According to rev-vdW-DF2, GaB5N4P2 (Cm) has a mean distance from the Ga site to its 3 nearest neighbours of 1.833 Å.